Simulation summary

DFT-LDA predicts that Ga3LiCa in I-4m2 (lattice parameters set to CaZnGa3 values) has a density of states within about 0.2 eV of the Fermi level of 0.346 states/eV per atom.
WC predicts that HfScNO2 in I2_12_12_1 ((001)-plane biaxial strain: +2%) has a calculated band gap of 2.11 eV.
r2SCAN meta-GGA predicts that CuY2Ge6 in Amm2 (-2% strain applied along the [010] axis) has a longest distance from Ge to its first shell of neighbours of 2.491 Å and a mean transverse strain of 0.478 %.
r2SCAN meta-GGA gives chalcopyrite silver aluminum telluride (+3% biaxial (100) strain at constant perpendicular cell length) a hole mass (harmonic mean over directions) of 0.325 m_e, an energy relative to the unstrained cell of 16.37 meV/atom and a mean in-plane stress, positive in tension of 2.670 GPa.
rVV10 gives skippenite (Bi2Se2Te) (+2.4% strain applied along the [0001] axis) an electron effective mass of 0.11 electron masses.
GGA-PBEsol gives RuNaCs2C6N6 in Fm-3m a density of states within about 0.4 eV of the Fermi level of 0.351 states/eV per atom, a spin polarisation near the Fermi level of -44.72 % and a largest spin moment on one atom of 0.646 μB.
PBEsol+U gives cubic double perovskite NbCrSr2O6 (spin-polarized, FM) a largest spin moment on one atom of 2.398 μB.
GGA-PBEsol gives VBaO3 in Pm-3m a density of states within about 0.2 eV of the Fermi level of 0.339 states/eV per atom and a spin polarisation near the Fermi level of 11.53 %.